Q: What does r²SCAN give for an In atom (bonded to 6 O; 3.40 Å from the defect) at an O vacancy holding two H (charge +2; as one H on metal and a hydroxyl; the missing O was bonded to 2 In and 1 Ga; nearest metals Ga at 1.9 Å, In at 2.2 Å, In at 2.2 Å, In at 3.4 Å and In at 3.7 Å) in amorphous In-Ga-O with In:Ga = 2:1 (remark: such values missed their lab check, which had only other elements; a learned potential made the glass; the sign means little, as η is near 1)?
A: The C_Q (e²qQ/h) of ¹¹⁵In is 310 MHz and the asymmetry parameter η of the electric field gradient tensor is 0.94.